Computed values

formula  system  functional  remark  ground-state Bader charge of Cl [e]  Cl Bader charge (core-hole state, incl. hole charge) [e]  adsorbate's uptake of Bader electrons in response to core ionisation (overstates the charge transfer)
bare W(110)  Cl atom (bonded to Mo) of intact adsorbed MoO2Cl2, coverage 0.88 per nm²  r2SCAN on r2SCAN+rVV10 geometries  partly dissociated, with a bond stretched by over 18%; at best metastable, as a reacted form is lower  -0.56  0.01  0.72